Calculated properties

Compound	Symmetry	Theory	Calculated excess of the least direct gap over the band gap in GLLB-SC [eV]
Cs4 Mg1 O8 Rb2 Te1 V2	P-3m1	GLLB-SC	0.03